Computed values

Formula & System & Theory & Remark & Hf 4f7/2 binding energy (referenced to the vacuum level of the adsorbate-free surface, calibrated to one measured line) [eV] \\
\hline
hydroxylated monoclinic HfO2(001), with 7.6 bridging OH per nm² & surface Hf atom (bonded to 6 O, and to N of the adsorbate; 0.9 Å below the adsorbate-free surface's top heavy atom) beside the adsorbed product of the step O-H* + Hf(NMe2)4 → O-Hf(NMe2)3* + HNMe2, coverage 0.95 per nm² & HSE06 ΔSCF on r2SCAN+rVV10 geometries & its lab check passed, but had no case like this; its calibration, in a metal, may not carry over; the product may have lower forms; less sure for a transition metal in a compound & 21.36 \\